Calculated properties

amorphous SiO2 with 4.1 OH per nm², surface O atom (bonded to H and Si, and to Hf of the adsorbate; 0.4 Å below the adsorbate-free surface's top heavy atom) beside intact adsorbed HfF4, coverage 0.69 per nm²
functional: HSE06 ΔSCF on r2SCAN+rVV10 geometries
remark: its lab check passed, but had no case like this; one small patch, and a learned potential made the glass; the surface is metastable, as it has a lower form
O 1s binding energy (referenced to the vacuum level of the adsorbate-free surface, calibrated to one measured line): 539.74 eV
O 1s chemical shift referenced to the substrate's own O 1s line: 1.57 eV

wz-ZnO with a cation-site Cd concentration of 50%, 0 GPa, Zn₂₄Cd₂₄O₄₈ quasirandom supercell, single configuration
functional: r2SCAN+rVV10
crystal volume per cation-sublattice site: 27.35 Å^3
c-to-a ratio: 1.581
average internal parameter u: 0.3860

Pb2ZrTiO6 [R3m], C on O's site, on the 9b site with 1 Zr + 1 Ti + 1 Pb neighbours at a mean 2.19 Å
functional: r2SCAN with HSE06 band edges
remark: a further charge may be stable
highest stable charge state: 6 e
lowest value of q among the stable charge states: -2 e

reaction Me-amd* → CH3NC(CH3)NCH2* + H* on Ir(111), Me-amd: N,N'-dimethylacetamidinate
functional: RPBE//rev-vdW-DF2
remark: not checked against measurements
ΔE_rxn (species adsorbed separately): -0.11 eV